Calculated properties

Crystal	Symmetry	System	Functional	Mean distance to the nearest neighbour [Å]	Shortest distance from Ni to its first shell of neighbours [Å]	Longest distance from Ni to its first shell of neighbours [Å]
cubic Ni	Fm3̄m, #225	uniaxially strained by -2.25% along [110], zero transverse strain	DFT-PBEsol	2.395	2.395	2.450